First-principles data

Rb2NaAs in P6_3/mmc, No. 194 | DFT-PBEsol | elastic stiffness c44 9.24 GPa | isotropic Poisson ratio (VRH) 0.247 | longitudinal sound speed in the polycrystalline material 2.893 km/s | shear sound speed (polycrystalline) 1.677 km/s | Debye temperature from elastic wave velocities 169.3 K